r²SCAN + SOC predicts that rhombohedral TlY3O6 [R-3, No. 148] has a valence spin splitting of 0.00 meV, a valence spin splitting coefficient α of 0.00 eV Å, a conduction spin splitting of 0.00 meV and a conduction spin splitting coefficient α of 0.00 eV Å.
r²SCAN + SOC predicts that monoclinic Cs2CuCl3 [C2/c, No. 15] has a valence spin splitting of 0.00 meV, a valence spin splitting coefficient α of 0.00 eV Å, a conduction spin splitting of 0.00 meV and a conduction spin splitting coefficient α of 0.00 eV Å.
r²SCAN + SOC gives GeAs4Te7 [P-3m1] a valence spin splitting of 0.00 meV, a valence spin splitting coefficient α of 0.00 eV Å, a conduction spin splitting of 0.00 meV and a conduction spin splitting coefficient α of 0.00 eV Å.
r²SCAN + SOC gives triclinic Hg3OCl2 [P-1, No. 2] a valence spin splitting of 0.00 meV, a valence spin splitting coefficient α of 0.00 eV Å, a conduction spin splitting of 0.00 meV and a conduction spin splitting coefficient α of 0.00 eV Å.
r²SCAN + SOC gives monoclinic AgHgBr2Cl [P21/m, No. 11] a valence spin splitting of 0.00 meV, a valence spin splitting coefficient α of 0.00 eV Å, a conduction spin splitting of 0.00 meV and a conduction spin splitting coefficient α of 0.00 eV Å.
r²SCAN + SOC gives tetragonal RaBe2N2 [I4/mcm, No. 140] a valence spin splitting of 0.00 meV, a valence spin splitting coefficient α of 0.00 eV Å, a conduction spin splitting of 0.00 meV and a conduction spin splitting coefficient α of 0.00 eV Å.
r²SCAN + SOC gives C20H17NO2 [P1] a valence spin splitting of 0.00 meV and a conduction spin splitting of 0.00 meV.
r²SCAN + SOC predicts that orthorhombic Li2CaNb2O7 [Imm2, No. 44] has a valence spin splitting of 0.00 meV, a conduction spin splitting of 5 meV and a conduction spin splitting coefficient α of 0.14 eV Å.